DFT results

| Compound | Space group | Theory | Mean electron mass [electron masses] |
|---|---|---|---|
| TbMo2SbO9 | #15 | DFT (r2SCAN) | 2.70 |